We ran r2SCAN meta-GGA on Sc₃Hf₂Sb₃ (P6₃/mcm, hexagonal) and found that its absorption of a small sphere in water (400 to 700 nm) is 17 μm²/μm³ and its absorption of a small sphere in water (700 to 1350 nm) is 7.0 μm²/μm³. When Pd2Pt3B2 (C2/m) is calculated with r2SCAN meta-GGA, the absorption of a small sphere in water (400 to 700 nm) is 20 μm²/μm³ and the absorption of a small sphere in water (700 to 1350 nm) is 5.4 μm²/μm³.